DFT results

compound & symmetry & case & theory & result \\
\hline
Te$_{2}$S$_{6}$ & #14 & light: 450, lifetime: 1, gap: HSE06, bands: semilocal & HSE06, with r2SCAN's spin-orbit correction & calculated bandgap of the PV cell absorber 2.21 eV \\
In3O5 & P1 & - & DFT (r2SCAN) & volume 13.2 Å³/atom \\